First-principles data

Q: What does HISS give for a Ga dangling bond back-bonded to three N atoms near the HfO2/GaN(0001) interface (0.7 Å into the GaN from interface 1, the Ga face, (0001), of GaN against HfO2, total charge 0, reaction: Ga• + HF → Ga-F + H) (remark: one path at one site in one model; the released atom ends up bonded, not free; not checked against measurements)?
A: The initial-state energy, EIS, with the lone neutral dangling bond and HF in the gas phase as the energy zero is -0.09 eV and the energy of the transition state with respect to the neutral dangling bond plus free HF is 0.64 eV.

Task: estimate the r2SCAN+rVV10 result for a Si-centred dangling bond with three O neighbours near the interface between nitrided SiO2 and Si0.75Ge0.25(110) strained to Si (6.1 Å into the amorphous SiO2 from interface 1, total charge 0, reaction: Si• + HF → Si-F + H) (remark: one path at one site in one model; the released atom ends up bonded, not free; the reactants have a lower arrangement; not checked against measurements).
Answer: initial-state energy, EIS, with the lone neutral dangling bond and HF in the gas phase as the energy zero -0.43 eV